Calculated properties

ordered TiMoS$_{2.5}$Se$_{1.5}$ (P3m1) / rVV10 / bulk modulus 49 GPa
nickel zinc tin oxide (NiZnSn$_2$O$_6$) (R3) / DFT-PBEsol / bulk modulus 172 GPa
Ti2CuB2 (Cmmm) / PET-OMAD-S (machine-learned potential) / bulk modulus 177 GPa
NaZnCdGaO$_4$ (I-4) / PBEsol+U / bulk modulus 97 GPa
SnPt$_2$S$_4$Se$_2$ (P3m1) / rVV10 / bulk modulus 47 GPa
Al$_6$PAs$_2$Sb$_3$ (P3m1) / DFT-PBEsol / bulk modulus 62 GPa
InGaAlBAs$_4$ (I-4) / DFT-PBEsol / bulk modulus 78 GPa
AuIn3P2Te2 (P-4m2) / DFT-PBEsol / bulk modulus 57 GPa
KBaBiI6 (P312) / WC / bulk modulus 9 GPa
intermetallic Ru$_2$PtGa$_4$ (I4/mmm) / DFT-HSE06 / bulk modulus 183 GPa
AuAlSeS (P2) / SevenNet-0 (machine-learned potential) / bulk modulus 62 GPa
ordered In$_{0.5}$Al$_{0.5}$Sb$_{0.25}$As$_{0.75}$ (P-4m2) / BEEF-vdW / bulk modulus 50 GPa